- clean Si(001)-2×1 with rebonded SB steps, reaction SiH4(g) → SiH3* + H* (dissociative adsorption) at two neighbouring rebonded atoms at a step's foot (bare Si and bare Si), 4.73 nm² cell: rev-vdW-DF2//r2SCAN+rVV10 (remark: r2SCAN+rVV10 missed its lab check on barriers; the steps were kept buckled, though a level form with spins is lower in some methods) activation energy with respect to the adsorbed reactant 0.18 eV, ΔE$_{TS}$ with reactants at infinite separation as reference -0.23 eV
- reaction Co(acac)2* → Co(acac)* + acac* on Si-terminated CoSi2(111), acac: acetylacetonate: r2SCAN+rVV10//rev-vdW-DF2 (remark: this method puts whole depositions too far uphill; may be bound too weakly, as this method favours another spin) reaction energy at infinite separation of the adsorbed species -0.56 eV
- Zr(NMe2)4 adsorbed on Ru(0001), with a quarter layer of O in hcp hollows (2×2), molecularly adsorbed at 0.99 per nm²: rev-vdW-DF2 (remark: not checked against measurements) adsorption energy, defined as E(adsorbate/surface) − E(surface) − E(free adsorbate) -2.78 eV
- pristine Ru(0001) vs. AlN(0001) (top Al layer capped with 75% NH$_{2}$ and 25% NH$_{3}$), initial uptake of (benzene)(1,3-cyclohexadiene)ruthenium with no inhibitor, precursor gas at 10 Pa: transition-state theory on rev-vdW-DF2//r2SCAN+rVV10 (no better than guessing on published processes) (remark: this method missed its lab check on sticking probabilities; first steps on ideal surfaces, not a film's selectivity; the limits are for a further step that takes 1 s or no time; this approach missed its lab check on selectivity; uptake on AlN may be too low; uptake on Ru(0001) may be too high) minimum log10 ratio of the uptake rate on Ru(0001) to that on AlN at 150 °C 28.0, minimum log10 ratio of the uptake rate on Ru(0001) to that on AlN at 250 °C 23.7, minimum log10 ratio of the uptake rate on Ru(0001) to that on AlN at 350 °C 20.8, upper limit of log10 of the uptake rate on Ru(0001) over that on AlN at 150 °C 30.9, upper limit of log10 of the uptake rate on Ru(0001) over that on AlN at 250 °C 25.5, upper limit of log10 of the uptake rate on Ru(0001) over that on AlN at 350 °C 21.9